Simulation summary

[PBEsol] Pd₅SnGe₂ (I4/mcm, tetragonal): D_calc = 10.69 g/cm3, energy above the convex hull of competing phases = 89 meV/atom, DOS at the Fermi level = 0.29 per eV per atom
[r2SCAN] SrSn2Bi2 (R-3m): D_calc = 7.15 g/cm3, energy above the convex hull of competing phases = 62 meV/atom, DOS at the Fermi level = 0.04 per eV per atom
[r2SCAN] CrO₂ (chromium(IV) oxide) (I4/m, tetragonal): D_calc = 4.02 g/cm3, energy above the convex hull of competing phases = 87 meV/atom, atomization energy per atom = 5.15 eV atom⁻¹, DOS at the Fermi level = 0.31 per eV per atom [lab value: CrO2 (P42/mnm): density 4.9 g/cm³, cohesive energy 5.16 eV per atom]
[r2SCAN] Ba₃ScN₃ (Cmce, orthorhombic): D_calc = 5.69 g/cm3, atomization energy per atom = 4.45 eV atom⁻¹